Computed values

HSE06@PBE gives the (010) surface of diaspore (HAlO2) (space group Pnma) (7.1 Å film) an E_vac − E_VBM of 7.90 eV.
WC gives the point defect Ba_Sr in Sr2LaFeO6 (strontium lanthanum iron oxide) (space group R-3) (substitution level 1/6) a net spin magnetization integrated over the cell of 9 Bohr magnetons and a maximum local spin moment of 2.443 Bohr magnetons.
DFT-PBE gives the point defect v_Al[0] in GaAlO3 (gallium aluminum oxide) (space group R-3) (40-atom cell, chemical potentials of the pure elements) (remark: doubtful: it includes the strain energy of another functional's geometry) an E_form of 12.18 eV.
DFT-PBEsol gives the point defect Bi_Pb in PbSeSnTe (space group R3m) (25% Bi doping) a lattice parameter a of 4.398 angstrom, a c lattice constant of 21.25 angstrom, an average distance from the impurity site to the 6 nearest atoms of 3.107 angstrom and a relative variation of the volume per atom of -0.110 %.
MACE-MPA-0 (machine-learned potential) predicts that Ag2AlGaSe4 (silver aluminum gallium selenide) (space group I-4) has a cell volume per atom of 25.6 Å³ per atom.
DFT (LDA) gives a sheet of CaBiS2F (space group P4/nmm) (1 layer) a conduction band minimum below the vacuum level of 4.55 eV.
PBEsol+D3 predicts that the point defect v_Li[0] in lithium nitrate (space group R-3c) (40-atom cell, chemical potentials of the pure elements) (remark: doubtful: it includes the strain energy of another functional's geometry) has an E_form of 5.48 eV.
DFT-PBE gives the (010) AsPSnZn surface (space group Cc) (12.3-Å-thick slab) a mean nearest-neighbour (NN) spacing of 2.447 angstrom, a slab thickness d between the centres of the outermost atoms of 10.77 angstrom and a minimum atomic pair distance r_min of 2.347 angstrom.
DFT-PBE predicts that the point defect v_Si[0] (site 14 of 15) in GeSi15 (space group Cm) (48-atom supercell) (remark: doubtful) has a net spin magnetization integrated over the cell of 0.495 Bohr magnetons and a maximum local spin moment of 0.400 Bohr magnetons.
PET-OMat-S (machine-learned potential) gives the (100) surface of Pb4SnSe5 (lead tin selenide) (space group I4/mmm) (8.6-Å-thick slab) an E_surf of 0.22 J/m².
Measurements on bulk SiO2 (quartz, P3121) find a band gap of 9.0 eV (approximate). PBE0@PBE predicts that the (110) beta-cristobalite silica surface (space group I-42d) (10.6-Å-thick slab) has a calculated VBM–CBM gap of 6.46 eV.
DFT-r2SCAN predicts that Bi substituting for Ta in Ta2Nb3C5 (space group R-3m) (1 in 8) has a DOS within ~0.4 eV of EF of 0.304 states/eV per atom.
DFT-r2SCAN predicts that the (100) surface of SrAgSF (space group P4/nmm) (6.1 Å film) has an E_surf of 0.88 J/m².
DFT-PBEsol predicts that I2SSb2Se (space group Pmn2_1) has a me* of 0.36 m_e.
DFT-PBEsol gives a sheet of WSSe (remark: doubtful) an E_vac − E_VBM of 5.11 eV.
DFT-PBE predicts that MgZn2O3 (space group P3m1) has a cell volume per atom of 12.3 Å³ per atom.